When the reaction IrCp(CO)2* → IrCp(CO)* + CO* on Ir(211) precovered with 7.7 O per nm² (lateral cell area: 1.82 nm²) is calculated with optB88-vdW//rev-vdW-DF2 (remark: the same calculation in rev-vdW-DF2 missed its lab check on clean surfaces' barriers; an adsorbed state may be short-lived), the energy barrier for the surface reaction from the adsorbed initial state is 0.11 eV.
When the dissociation of adsorbed NiCl<sub>2</sub> into adsorbed NiCl and Cl on N(CH<sub>3</sub>)<sub>2</sub>-precovered Ni/Si-terminated NiSi(111) (3.5 N(CH<sub>3</sub>)<sub>2</sub>/nm²) (lateral cell area: 1.16 nm²) is calculated with optB88-vdW//rev-vdW-DF2 (remark: the same calculation in rev-vdW-DF2 missed its lab check on clean surfaces' barriers; the layer rearranges into a higher form than its reference, and a lower one may exist; it may split as it lands), the energy barrier for the surface reaction from the adsorbed initial state is 0.44 eV.
We ran rev-vdW-DF2 on the reaction HCHO* → CH2* + O* on Mo(110) precovered with 6.2 I per nm² (1.12 nm² cell) (remark: this method missed its lab check on clean surfaces' barriers) and found that its energy barrier for the surface reaction from the adsorbed initial state is 0.38 eV, its E<sub>a</sub> of the reverse step, with the products adsorbed apart as the reference is 2.12 eV and its ΔE<sub>TS</sub> relative to the clean surface (gas-phase reference for both) is 0.94 eV.
When the reaction Al(N(CH3)2)3* → Al(N(CH3)2)2* + N(CH3)2* on Al-terminated RuAl(100) precovered with 5.0 Cl per nm² (1.61 nm² cell) is calculated with RPBE//rev-vdW-DF2 (remark: the layer rearranges into a higher form than its reference, and a lower one may exist), the energy barrier for the surface reaction from the adsorbed initial state is 1.80 eV.
We ran rev-vdW-DF2 on the reaction TiCpCl* → TiCl* + (Cp)* on Si/Ti-terminated Ti5Si3(0001) (remark: this method missed its lab check; the program warned about an electronic state; the saddle has no imaginary mode on a rigid slab) and found that its energy barrier for the surface reaction from the adsorbed initial state is 0.69 eV.
When CH<sub>3</sub>OH* → CH<sub>2</sub>OH* + H* on Ru(10-15) at a p-cymene precoverage of 0.6 nm⁻² (1.69 nm² cell, cymene: p-cymene) is calculated with optB88-vdW//rev-vdW-DF2 (remark: the same calculation in rev-vdW-DF2 missed its lab check on clean surfaces' barriers; the search may have missed a lower arrangement of the layer), the energy barrier for the surface reaction from the adsorbed initial state is 0.50 eV and the E<sub>a</sub> of the reverse step, with the products adsorbed apart as the reference is 1.01 eV.
We ran optB88-vdW//rev-vdW-DF2 on the reaction Rh(C2H4)2(acac)* → Rh(CH3C(O)CHC(CH2)O)(C2H4)2* + H* on Rh(111) precovered with 1.3 acac per nm² (1.57 nm² cell, acac: acetylacetonate) (remark: the same calculation in rev-vdW-DF2 missed its lab check on clean surfaces' barriers) and found that its energy barrier for the surface reaction from the adsorbed initial state is 0.63 eV and its ΔE<sub>TS</sub> relative to the clean surface (gas-phase reference for both) is 0.15 eV.
When the reaction Ni(CH2CHCH2)(Cp)* → Ni(CH2CCH2)(Cp)* + H* on Ni-terminated δ-Ni2Si(100) (axes b < a < c) precovered with 3.8 Cl per nm² (lateral cell area: 1.05 nm²) is calculated with rev-vdW-DF2 (remark: this method missed its lab check on clean surfaces' barriers; the layer rearranges into a higher form than its reference, and a lower one may exist), the energy barrier for the surface reaction from the adsorbed initial state is 1.38 eV, the E<sub>TS</sub> − E(gas-phase reactant) is -0.95 eV and the ΔE<sub>TS</sub> relative to the clean surface (gas-phase reference for both) is 0.80 eV.
When *CH<sub>2</sub>NH → *CH<sub>2</sub> + *NH on the Al-terminated (100) facet of NiAl is calculated with r²SCAN+rVV10//rev-vdW-DF2 (remark: the same calculation in rev-vdW-DF2 missed its lab check), the energy barrier for the surface reaction from the adsorbed initial state is 1.55 eV and the E<sub>TS</sub> − E(gas-phase reactant) is -1.52 eV.
We ran rev-vdW-DF2 on the reaction Al(CH3CH(CH2)CH3)(iPr-amd)* → Al(iPr-amd)* + CH3CH(CH2)CH3* on Al/Cu-terminated η2-CuAl(001) (axes b < c < a) (iPr-amd: N,N'-diisopropylacetamidinate) (remark: this method missed its lab check) and found that its energy barrier for the surface reaction from the adsorbed initial state is 0.87 eV.
When the reaction TaCl5* → TaCl4* + Cl* on Al-terminated Al3Ta(110) precovered with 3.6 CH3CH(CH2)CH3 per nm² (1.4 nm² cell) is calculated with rev-vdW-DF2 (remark: this method missed its lab check on clean surfaces' barriers; the layer rearranges into a higher form than its reference, and a lower one may exist), the energy barrier for the surface reaction from the adsorbed initial state is 0.32 eV, the E<sub>TS</sub> − E(gas-phase reactant) is -0.13 eV and the ΔE<sub>TS</sub> relative to the clean surface (gas-phase reference for both) is 1.89 eV.
When SiH(CH<sub>3</sub>)<sub>3</sub>* dissociation into SiH(CH<sub>3</sub>)<sub>2</sub>* and CH<sub>3</sub>* on Pt(111) is calculated with r²SCAN+rVV10//rev-vdW-DF2 (remark: the same calculation in rev-vdW-DF2 missed its lab check; it probably has a faster way to split), the energy barrier for the surface reaction from the adsorbed initial state is 0.90 eV and the E<sub>TS</sub> − E(gas-phase reactant) is 0.25 eV.